Computed values

1. GaLa₃ [Pm-3m]: r2SCAN meta-GGA absorptive part of the interband relative permittivity at 0.5 eV 55, absorptive part of the interband relative permittivity at 0.75 eV 40, absorptive part of the interband relative permittivity at 1 eV 49, absorptive part of the interband relative permittivity at 1.25 eV 43, absorptive part of the interband relative permittivity at 1.5 eV 35, absorptive part of the interband relative permittivity at 2 eV 30
2. Ba2BiPdO6 [C2/m]: r2SCAN meta-GGA electron effective mass m* 8.20 m_e
3. fluorite-type NpH₂: r2SCAN meta-GGA bare intraband plasma frequency ħω_p 2.50 eV, lowest bulk plasmon energy 14.49 eV, threshold photon energy ħω_ib for interband absorption 0.42 eV, fraction of incident sunlight absorbed by an opaque specimen 61 %, daylight transmission at 10 nm thickness 43 %, absorptive part ε_2 of the interband dielectric function averaged from 800 to 2500 nm 14
4. BiPd₂Ca [Pmmn]: r2SCAN meta-GGA atomic volume 21.6 Å³/atom
5. Sc₆As₂Te₃S [C2/m]: r2SCAN meta-GGA reflectance at 450 nm 30 %, reflectance at 550 nm 31 %, reflectance at 633 nm 35 %, reflectance at 650 nm 35 %
6. CoZnMg₁₄O₁₆ [P4/mmm]: r2SCAN+U occupation n_3d per Zn atom 9.9, band center ε_3d − E_VBM of occupied Zn states -4.79 eV, occupation n_3d per Co atom 7.2, band center ε_3d − E_VBM of occupied Co states -2.38 eV, occupation n_2p per O atom 5.5, band center ε_2p − E_VBM of occupied O states -2.73 eV
7. ZnLiRbS₂ [I-4m2]: r2SCAN meta-GGA electron effective mass in the ab plane 0.26 m_e, electron m* (∥ c) 0.36 m_e
8. RhMnHf₂ [Fm-3m]: r2SCAN meta-GGA ΔH_f -0.48 eV atom⁻¹
9. Ba2FeNbO6 [P-3m1]: r2SCAN+U Curie-Weiss temperature θ_CW -52 K
10. Mn₃ZnCaSi₅O₁₅ [P-1]: r2SCAN+U E_above_hull 2 meV per atom, density 3.70 g/cm³
11. Au₃PdBa₂Sb₄ [P-4m2]: r2SCAN+rVV10 absorptive part ε_2 of the interband dielectric function averaged from 800 to 2500 nm 30
12. Ir₂Ni₃B₂ [C2/m]: r2SCAN meta-GGA bulk resistivity times mean free path along the axis where the product is largest 12.7 ×10⁻¹⁶ Ω m²
13. CsCl-type AuGd: r2SCAN meta-GGA plasma frequency ω_p 4.96 eV, √⟨v_F²⟩ 6.50 ×10⁵ m/s, bulk resistivity × electron mean free path 13.7 ×10⁻¹⁶ Ω m²
14. Ag₆CaO₈ [Fm-3m]: r2SCAN meta-GGA Ag 4d partial density of states at the Fermi level per eV per Ag atom 0.49, Ca 3d partial density of states at the Fermi level per eV per Ca atom 0.073, O 2p partial density of states at the Fermi level per eV per O atom 0.48
15. Sn₁₁Y₅ [Immm]: r2SCAN meta-GGA absorptive part of the interband relative permittivity at 0.5 eV 93, absorptive part of the interband relative permittivity at 0.75 eV 62, absorptive part of the interband relative permittivity at 1 eV 45, absorptive part of the interband relative permittivity at 1.25 eV 36, absorptive part of the interband relative permittivity at 1.5 eV 32, absorptive part of the interband relative permittivity at 2 eV 22
16. ReThCsN₄ [P2₁/m]: r2SCAN meta-GGA minimum rhenium–nitrogen bond distance d_min 1.78 Å, minimum thorium–nitrogen bond distance d_min 2.39 Å, minimum cesium–nitrogen bond distance d_min 3.11 Å
17. La₃Ca₂Ge₃ [P6₃/mcm]: r2SCAN meta-GGA (remark: metallic, and in good metals electrons carry most of the heat) bulk/shear modulus ratio 1.57, v_l 4.31 km/s, shear sound velocity 2.53 km/s, mean sound velocity v_m 2.81 km/s, Debye temperature θ_D 271 K, minimal lattice thermal conductivity (k_min) 0.55 W/mK
18. Sc4PtAg2In [R-3m]: r2SCAN meta-GGA (remark: metallic, and in good metals electrons carry most of the heat) bulk/shear modulus ratio 2.69, v_l 4.42 km/s, shear sound velocity 2.20 km/s, mean sound velocity v_m 2.47 km/s, Debye temperature θ_D 272 K, minimal lattice thermal conductivity (k_min) 0.67 W/mK
19. MnMgNaCl₆ [C2/c]: r2SCAN+U magnitude of the Mg quadrupole coupling constant 4.51 MHz, highest NQR transition frequency for Mg 1.33 MHz, principal EFG component V_zz at the Mn site -4.43 ×10²¹ V/m², electric field gradient asymmetry η at the manganese nucleus 0.00, magnitude of the Mn quadrupole coupling constant 35.3 MHz, highest NQR transition frequency for Mn 10.6 MHz
20. Zn₂Rh₃Zr₂ [C2/m]: r2SCAN meta-GGA ΔH_f -0.72 eV atom⁻¹
21. C₂₁H₁₆OS [P-1]: r2SCAN+rVV10 principal EFG component V_zz at the O site 14.4 ×10²¹ V/m², electric field gradient asymmetry η at the oxygen nucleus 0.36, magnitude of the O quadrupole coupling constant 8.92 MHz, highest NQR transition frequency for O 2.61 MHz, principal EFG component V_zz at the S site -26.9 ×10²¹ V/m², electric field gradient asymmetry η at the sulfur nucleus 0.65
22. Mg2TeSe [P4/mmm]: r2SCAN meta-GGA E(VB) − E(VB−1) 0.00 eV
23. ZrScLiS₄ [Imma]: HSE06 hybrid DFT calculated direct gap E_g^dir 1.95 eV, calculated band gap in the presence of spin-orbit coupling 1.91 eV
24. FeMnSc₂Si₂C [Cm]: r2SCAN meta-GGA slope of ln(magnetic moment) vs. ln(volume) 2.59, incompressibility K 123 GPa